Simulation summary

| formula | symmetry | case | theory | remark | result |
|---|---|---|---|---|---|
| orthorhombic SnSeTe | Pnma, orthorhombic | (0 1 0) facet, d_slab = 8.0 Å | MS-B86bl | - | electron affinity (EA) 4.32 eV |
| hexagonal Nb3Ta2HfN6 | P-6m2, hexagonal | S_N center (next to 6 Nb), 1 out of 24 | DFT (LDA) | doubtful: it includes the strain energy of another functional's geometry | substitution energy E_sub 3.56 eV |
| Ba2PtNi | R3m | (11-20) surface, 4.3 Å film | DFT (r2SCAN) | doubtful: it includes the strain energy of another functional's geometry | specific surface energy 0.66 J/m² |
| orthorhombic TiCs2Sb2 | Ibam, orthorhombic | neutral Cs_i center, 30-atom supercell | TM | - | M_tot per cell 1 μB; maximum local spin moment 0.492 μB |
| Sc3Rh | Pnma | Lu substituting for Sc (12-fold site), 1 in 24 | SOGGA | doubtful: it includes the strain energy of another functional's geometry | substitution energy E_sub 0.09 eV |
| PdYBC | - | film, in (100) orientation,, thickness: approx. 9 Å, indexing: ordered cell, substitution: Cu for outermost Pd | DFT (r2SCAN) | - | density of states within about 0.2 eV of the Fermi energy 0.299 states/eV per atom |
| tetragonal Ta8B3P | P422, tetragonal | - | DFT (PBEsol) | - | density of states within about 0.4 eV of the Fermi energy 0.429 states/eV per atom; excess enthalpy over a mechanical mixture of I4/mcm Ta2B and I4/mcm Ta2P -35.69 meV/atom |
| tetragonal AuAgPd4Cr2 | I4/mmm, tetragonal | - | optB86b-vdW | - | net spin moment 0.86 μB/atom |
| monoclinic BaSi2TeO8 | C2/m, monoclinic | Al_Si center, 1 out of 6 | DFT (PBEsol) | doubtful | computed maximum gap around the Fermi energy 2.501 eV |
| ScHf3Zn8 | P3m1 | - | SOGGA | - | density of states within about 0.4 eV of the Fermi energy 0.875 states/eV per atom |
| VCrIrSi | F-43m | - | v2-sregTM | - | density of states within about 0.2 eV of the Fermi energy 0.360 states/eV per atom; Fermi velocity averaged over the Fermi surface 2.290 10⁵ m/s |
| KScO2 | P63/mmc | (11-20) surface, 4.8 Å film | r2SCAN+D3(BJ) | - | ionisation energy 3.59 eV |
| MoRh2Zn | P4/mmm | (110) surface, 3.9 Å film | r2SCAN+rVV10 | - | computed energy band gap 0.00 eV |
| tetragonal LuFr3F6 | I4/m, tetragonal | neutral V_Fr center (8-fold site), 30-atom supercell | r2SCANh | - | computed maximum gap around the Fermi energy 6.745 eV; computed HOMO-LUMO gap 0.000 eV; M_tot per cell 1 μB; maximum local spin moment 0.139 μB |
| orthorhombic RbSb | P212121, orthorhombic | (1 0 0) facet, d_slab = 10.8 Å | HISS | doubtful: it includes the strain energy of another functional's geometry | specific surface energy 0.37 J/m² |
| monoclinic CuAg5 | Cm, monoclinic | (0 1 0) facet, d_slab = 7.1 Å | DFT (r2SCAN) | - | nearest-neighbor distance averaged over all atoms 2.687 Å; film thickness (nucleus to nucleus) 5.754 Å; smallest interatomic separation 2.454 Å |